[LAK on r2SCAN geometries] amorphous InGaZnO4 (cooled at 3 K/ps), O atom (bonded to 1 Ga and 3 Zn; 2.58 Å from the defect) at interstitial H (charge -1; as H on metal; nearest metals Zn at 1.8 Å, In at 2.0 Å, In at 2.4 Å, Ga at 2.7 Å and Ga at 2.7 Å) (remark: such values missed their lab check; a learned potential made the glass; usually not the lowest form at this charge): nuclear quadrupole coupling constant C_Q of ¹⁷O = 1.75 MHz